Simulation summary

r2SCAN ΔSCF on r2SCAN+rVV10 geometries run on bare Cu(111), surface Cu atom (bonded to 9 Cu, and to O of the adsorbate; 0.1 Å above the adsorbate-free surface's top heavy atom; one of 2 alike) beside intact adsorbed NO2, coverage 1.14 per nm² finished: Cu 2p3/2 core-level binding energy relative to EF (calibrated against one experimental peak) = 932.52 eV, Cu 2p3/2 binding energy shift relative to the substrate peak = -0.28 eV, initial-state term of ΔEB(Cu 2p3/2) relative to the substrate line = -0.17 eV, final-state component of the Cu 2p3/2 CLS (referenced to the substrate line) = -0.11 eV